When spinel magnesium indium oxide is calculated with r2SCAN, the average volume per atom is 12.8 Å3/atom.
When LiZnAsO4 (I-4, no. 82) is calculated with PBEsol, the orientationally averaged effective hole mass (harmonic average) is 3.100 m_0, the Hill shear modulus is 21.30 GPa, the modulus of elasticity (Hill average) is 56.92 GPa, the elastic stiffness c11 is 75.27 GPa and the elastic stiffness c12 is 41.21 GPa.
We ran HSE06 on Ba3SrAsBiO (Imm2) and found that its highest Γ-point phonon frequency of the simulation cell is 269.2 cm^-1 and its enthalpy of mixing ΔH_mix from the I4mm end members Sr4AsBiO and Ba4AsBiO is -11.46 meV atom⁻¹.
When copper(I) nitrate (R-3c, no. 167) is calculated with mTASK, the orientationally averaged effective hole mass (harmonic average) is 3.309 m_0.
When PSeCl (P21/m) is calculated with rVV10, the E_f is -0.28 eV atom⁻¹.
When SrCaMgSe3 (C2/c, no. 15) is calculated with evGW@r²SCAN, the computed band gap Eg is 4.00 eV.
We ran PBEsol on ScTiNi2 (P4/mmm) and found that its in-plane ρλ product is 6.728 10⁻¹⁶ Ω m² and its (ρλ)_c is 10.03 10⁻¹⁶ Ω m².
We ran PBEsol on KTlTe2 (I4/mcm, no. 140) and found that its E_f is -0.50 eV atom⁻¹.
As measured, SnSe2 (P-3m1) has a = 3.811 Å (CdI2 type (C6)) and a density of 6.01 g/cm³ (trigonal). We ran HSE06+D3 on 1T-tin(IV) selenide (P-3m1, no. 164) and found that its lattice parameter a is 3.814 angstrom, its unit-cell parameter c is 6.352 angstrom, its calculated density is 5.742 g/cm^3, its average nearest-neighbor distance is 2.699 angstrom, its distance from selenium to the closest atom in its first coordination shell is 2.699 angstrom and its maximum first-shell bond length around selenium is 2.699 angstrom.
We ran r2SCAN on Rh2CdAu3Zn6 (I4mm, no. 107) and found that its E_f is -0.28 eV atom⁻¹.
When AgAl7 (Cmmm) is calculated with PBEsol, the average volume per atom is 16.3 Å3/atom.
We ran r²SCAN+SOC on NbVAl (Imma, no. 74) and found that its computed band gap Eg is 0.00 eV.
When As4SO3 (P1, no. 1) is calculated with rVV10, the average distance between O and its 2 nearest neighbours is 1.896 angstrom.
When BaCdO2 (P3121, no. 152) (lattice parameters set to BaZnO2 values) is calculated with r²SCAN+D3(BJ), the min. optical phonon freq. at Γ (imag. as negative) is -31.94 cm^-1, the average ε∞ is 4.477, the directionally averaged long-wavelength refractive index is 2.116 and the birefringence (ne − no) is 0.003.
We ran DD-RSH-CAM+SOC on InAl4P4As (R3m, no. 160) (-2% axial strain in the [1-100] direction) and found that its computed band gap Eg is 1.76 eV.
When InGa2TeSe2 (P3m1, no. 156) (under biaxial strain of +1.2% in the (0001) plane) is calculated with r²SCAN+D3(BJ), the min. optical phonon freq. at Γ (imag. as negative) is 15.18 cm^-1.